| compound | space group | case | method | result |
|---|---|---|---|---|
| ordered Cd0.5Zn0.5Te | I-42d | - | evGW0 from r2SCAN | smallest direct gap from eigenvalue self-consistent GW0 2.17 eV |
| TeS2 | R-3m | H_i | r2SCAN+rVV10, against HSE06's band edges | ΔE_form(H_i, q = +1) at the VBM -0.41 eV |
| CeGa4 | Imma | - | DFT (r2SCAN) | V/N 20 A^3/atom |
| karrooite (MgTi2O5) | Cmcm | (011) surface | r2SCAN+rVV10 | surface energy per unit area 1.2 J/m^2 |